Computed values

Pd₂₀AgAu₃ (space group #139), [110] axis strained uniaxially by +2.4% | r²SCAN | volume 15.4 Å³/atom